Computed values

DD-PBE0 on HSE06 geometries run on wurtzite GaN, V_N-Mn_Ga, charge +3, spin 2, about Cs symmetry, nucleus: Ga with 4 N at 1.93 to 1.99 Å, 3.12 Å from the atom with the most spin, mean of 2 alike finished: ⁶⁹Ga nuclear quadrupole coupling eQV_zz/h = 14.2 MHz, local spin population from Voronoi analysis = 0.009 electrons